DFT results

Formula, Space group, Case, Functional, Remark, Result, experimental value
Y2TeSe, P4mm, "(110) slab, thickness t = 8.7 Å", WC, doubtful: it includes the strain energy of another functional's geometry, γ_surf 0.52 J/m^2, -
IrBi2, C2/m, "(110) surface, 7.8 Å film", vdW-DF, -, E_vac − E_F 4.26 eV, -
CdZn6O7, C2, "neutral O vacancy (site 2 of 4), 28-atom cell", GAM, -, theoretical max. energy gap near E_F 1.688 eV; theoretical HOMO-LUMO gap 1.688 eV, -
HfTiZr8In2, C2/m, -, DFT (r2SCAN), -, bulk modulus K 98 GPa, -
SrLa5In6, Immm, "neutral lanthanum on the indium site (next to 6 In, 6 La and 2 Sr), 24-atom cell, chemical potentials of the pure elements", DFT-PBEsol, -, defect formation enthalpy ΔH_f 1.19 eV, -
Ga3Al4P2As5, R3m, "tellurium replacing arsenic (site 1 of 5), 1 out of 15", DFT (r2SCAN), -, lattice parameter a 3.994 Å; unit-cell edge length c 68.35 Å; mean dopant–neighbour distance over the 4 closest atoms 2.679 Å; relative change in volume per atom 1.681 %, -
MgPtZn, F-43m, -, HISS, doubtful, DOS near E_F (about ±0.4 eV) 0.300 states/eV per atom, -
chalcopyrite CdGeP2, I-42d, "F substituting for P, 1 in 16", SevenNet-l3i5+D3(BJ) (machine-learned potential), -, substitution energy E_sub -1.87 eV, -
PuOF, P4/nmm, "(100) surface, 5.9 Å film", DFT-PBEsol, -, γ_surf 0.95 J/m^2, -
In2Ga4N5As, P3, "neutral indium self-interstitial, 36-atom cell, chemical potentials of the pure elements", DFT (LDA), doubtful: it includes the strain energy of another functional's geometry, defect formation enthalpy ΔH_f 6.77 eV, -
CuAlSnSe4, I-4, -, hybrid DFT (HSE06), -, theoretical max. energy gap near E_F 1.778 eV; theoretical HOMO-LUMO gap 1.778 eV, CuAlSnSe4 (tetragonal): band gap 1.9 eV
Cu3AsS4, P-43m, "cobalt replacing copper, 1 out of 12", BEEF-vdW, doubtful: it includes the strain energy of another functional's geometry, substitution energy E_sub 0.11 eV, -